Calculated properties

Formula & System & Method & Shortest distance from the molecule's N to the surface's Cu [Å] & Net Bader charge of the adsorbed molecule [e] \\
\hline
clean Cu(111) & imidazole adsorbed, 0.88 nm² of surface per supercell & r²SCAN+rVV10 & 2.02 & 0.07 \\